| formula | system | method | remark | result |
|---|---|---|---|---|
| reaction AlH3(N(CH3)3)* → AlH3* + N(CH3)3* on Al/Sc-terminated Al3Sc(111) precovered with 6.9 Cl per nm² | cell cross-section 1.16 nm^2 | rev-vdW-DF2 | this method missed its lab check on clean surfaces' barriers; only an estimate, as no saddle converged | energy of the transition state relative to the gas-phase reactant -0.51 eV; energy of the transition state less that on the clean surface, both relative to the gas 0.34 eV |
| gas-phase dissociative ionization e⁻ + CoCp(NCMe) → Co(NCMe)⁺ + Cp + 2 e⁻ | NCMe: acetonitrile | ωB97M-V//ωB97X-D3(BJ) | not checked against measurements; a ground state's spin is unsure | thermochemical threshold energy at 0 K 9.16 eV |
| Si(100)(2×1) with 0.5 ML NH2 and 0.5 ML H paired on each dimer, with NH2 confined to one side of the row | surface N atom (bonded to 2 H and Si, and to Si of the adsorbate; donating an H bond to I, donating an H bond to N; level with the adsorbate-free surface's top heavy atom) beside reacted SiH2I2 (split into H2ISi (on N) and I (with no bond to the surface)), coverage 0.85 × 10¹⁴ cm⁻² | r2SCAN ΔSCF on r2SCAN+rVV10 geometries | its lab check passed, but had no case like this; other products may be lower | core-level N 1s binding energy (from the vacuum level of the adsorbate-free surface, calibrated to one measured line) 403.94 eV |
| hydroxylated anatase TiO2(001) with 4.7 terminal OH/nm² | reaction OH* + H2S → SH* + H2O (surface group's replacement), periodic surface cell, 1.28 nm² | transition-state theory on rev-vdW-DF2//r2SCAN+rVV10 | not checked against measurements; the products lie above the transition state | log10 of the rate constant of crossing the barrier in s⁻¹ (from the adsorbed state, 300 °C) 5.2; log10 of the rate constant of crossing the barrier in s⁻¹ (from the adsorbed state, 400 °C) 6.3 |